First-principles data

crystal; case; functional; remark; result
amorphous 3:2:1 indium-gallium-zinc oxide; "In atom (bonded to 5 O and 1 H; to 6 O without the defect; 2.22 Å from the defect) at an O vacancy holding one H (charge +1; as H on metal; the missing O was bonded to 3 In and 1 Ga; nearest metals In at 2.1 Å, In at 2.3 Å, In at 2.3 Å, Ga at 2.4 Å and Ga at 3.7 Å)"; HSE06 on r2SCAN geometries; "such values missed their lab check, which had only other elements; a learned potential made the glass"; ¹¹⁵In quadrupole coupling C_Q (eQV_zz/h) 230 MHz
amorphous In-Ga oxide (In:Ga = 2:1); In atom (bonded to 5 O at 2.03 to 2.18 Å), defect-free, quenched sample 5; r2SCAN meta-GGA; "such values missed their lab check, which had only other elements; a learned potential made the glass"; "¹¹⁵In quadrupole coupling C_Q (eQV_zz/h) -169 MHz; quadrupolar asymmetry 0.35"